Calculated properties

At the HISS level, a regular As-As bond near the Al2O3/As-terminated In0.5Ga0.5As(001) interface (1.2 Å into the In0.5Ga0.5As from interface 1, the upper As-terminated (001) face of In0.5Ga0.5As against Al2O3, total charge 0, reaction: among the atoms of As-As + HCl, a step that breaks As-As and As-H and forms As-As and As-H) (remark: one path at one site in one model; a more direct path may be much lower; not checked against measurements) shows an energy of the transition state relative to the neutral site alone and HCl in the gas of 1.05 eV.